DFT results

Task: estimate the r2SCAN on HSE06 geometries result for Cl on O's site next to Ta on Zr's site in monoclinic ZrO2 (P21/c) (charge 0, spin 1, on the O site with 3 Zr at a mean 2.09 Å, about C1 symmetry, nucleus: O with 2 Zr at 2.05 to 2.08 Å and 1 Ta at 2.14 Å, 2.14 Å from the atom with the most spin).
Answer: ¹⁷O NQCC -1.98 MHz and Voronoi spin population of the atom 0.064 electrons

Task: estimate the r2SCAN on HSE06 geometries result for the complex formed by N in an interstitial position and Si incorporated on the Hf sublattice in monoclinic HfO₂ (#14) (charge +2, spin 1/2, about C1 symmetry, nucleus: O with 1 N at 1.30 Å and 2 Hf at 2.18 to 2.41 Å, 1.3 Å from the atom with the most spin).
Answer: ¹⁷O NQCC -12.5 MHz and Voronoi spin population of the atom 0.201 electrons

Task: estimate the r2SCAN on HSE06 geometries result for the complex formed by Mg incorporated on the Al sublattice and C incorporated on the O sublattice in sapphire (Al₂O₃) (charge 0, spin 1/2, about C1 symmetry, nucleus: O with 4 Al at 1.83 to 1.98 Å, 2.5 Å from the atom with the most spin).
Answer: ¹⁷O NQCC 2.51 MHz and Voronoi spin population of the atom 0.059 electrons

Task: estimate the r2SCAN on HSE06 geometries result for Mn incorporated on the Ge sublattice in argutite (GeO₂) (charge 0, spin 3/2, about D2h symmetry, nucleus: O with 2 Ge at 1.87 to 1.91 Å and 1 Mn at 1.88 Å, 1.88 Å from the atom with the most spin, mean of 4 alike).
Answer: ¹⁷O NQCC 7.40 MHz and Voronoi spin population of the atom 0.032 electrons